DFT results

Formula	Space group	Theory	Shear elastic modulus [GPa]	Tensile modulus [GPa]	lab value
SrHfV2O8	C2/c	r2SCAN+U	33	82	-
Fe3Al	I4/mmm	r²SCAN	45	124	Fe3Al (D03, Fm-3m): Young's modulus 141 GPa (298 K)
Sc2MoC3	#164	r²SCAN	134	334	-
ScTi2N3	#139	r²SCAN	190	459	-
OsIr3Al4	P4/mmm	r²SCAN	148	371	-
Zr3Pb	#221	r2SCAN+rVV10	35	93	-
CuZnTiO4	Imma	r2SCAN+U	63	169	-
HfPN	P4/nmm	GGA-PBEsol	113	282	-